Computed values

Formula & Symmetry & Method & Remark & Formation energy per atom [eV atom⁻¹] \\
\hline
Sc3Al2InN6 & Pmm2 & MACE-MPA-0 (machine-learned potential) & - & -1.25 \\
TaMoSe3Te & P3m1 & DFT-LDA & doubtful: it includes the strain energy of another functional's geometry & -0.60 \\